compound; symmetry; experimental value; theory; remark; enthalpy of formation [eV/atom]
C4H3BrN2; P21/c, monoclinic; -; PET-MAD-S 1.6+D3(BJ) (machine-learned potential); -; 0.0
WHf4Se8Te2; P3m1, trigonal; -; HSE; doubtful: it includes the strain energy of another functional's geometry; -1.1
In6NP3As2; Pm; -; HSE; doubtful: it includes the strain energy of another functional's geometry; -0.2
Fe6IrAl; R-3m; -; GGA-PBEsol; -; -0.1
W2ZrSe4Te2; P3m1, trigonal; -; rVV10; -; -0.4
1T-TiS2; -; formation enthalpy -407.1 kJ/mol (hexagonal, 298 K); PET-OMat-S (machine-learned potential); doubtful: it includes the strain energy of another functional's geometry; -1.3
ZnGeO3; P21/m, monoclinic; -; r2SCAN+D3(BJ); -; -1.8
Ti2Al3Ir3; R-3m; -; HSE; -; -0.8
KNaNb2O6; Pmm2; -; GGA-PBEsol; -; -2.6
PbHg3S4; P-43m; -; HSE; -; -0.3
WHf2Si3C6; P3m1, trigonal; -; GGA-PBEsol; -; 0.0
Ni3AuZn intermetallic; C2/c, monoclinic; -; GGA-PBEsol; -; -0.1
Al5N3As2; R3m; -; r²SCAN; -; -0.8
potassium sodium yttrium chloride (KNa2YCl6); R3, rhombohedral; -; GGA-PBEsol; -; -2.1
yttrium nitride (Y3N2); R-3m, rhombohedral; -; LDA; -; -1.7
AgMnSi; P4/nmm; -; HSE; doubtful; 0.2
yttrium aluminum chloride (YAlCl6); C2, monoclinic; -; rev-vdW-DF2; -; -2.1
HgPb2SeTe2; I4/mmm, tetragonal; -; GGA-PBEsol; -; -0.2
lithium aluminum selenide (LiAlSe2); Aem2, orthorhombic; -; r²SCAN; -; -1.2
Hf4N2O5; I4cm, tetragonal; -; WC; doubtful: it includes the strain energy of another functional's geometry; -3.2
chromium iron germanide (Cr3Fe3Ge2); R32, rhombohedral; -; MS-B86bl; doubtful; 0.1
Zr6C3N2; C2/m; -; MACE-MPA-0 (machine-learned potential); -; -1.2
vanadium iridium nitride (V3IrN); Pm-3m, cubic; -; RPA@r2SCAN; doubtful: it includes the strain energy of another functional's geometry; -0.7
cadmium selenide (CdSe); Fm-3m, cubic; CdSe (α, P63mc): formation enthalpy -142.3 kJ/mol (298.15 K, third law evaluation, transpiration vapour pressure); GGA-PBEsol; doubtful: it includes the strain energy of another functional's geometry; -0.5
CoCu intermetallic; C2, monoclinic; -; rSCAN; doubtful: it includes the strain energy of another functional's geometry; 0.1
Mg2GaVO6; R3; -; RPA@r2SCAN; doubtful: it includes the strain energy of another functional's geometry; -2.6
Ru5Pt4Mn intermetallic; P4/mmm, tetragonal; -; MACE-MPA-0 (machine-learned potential); not the ground state; 0.0
cesium chromium selenide (CsCrSe2); R-3m, rhombohedral; -; LDA; -; -0.8
TiWRu3Al3; Pmm2; -; PET-MAD-S 1.6 (machine-learned potential); -; -0.3
MnNi4Au intermetallic; P-1, triclinic; -; HSE; "not the ground state; doubtful: it includes the strain energy of another functional's geometry"; -0.1
CsSn4Bi3 intermetallic; P4/mmm, tetragonal; -; r²SCAN; -; 0.0
MoPtPdCu intermetallic; F-43m, cubic; -; HSE; -; 0.1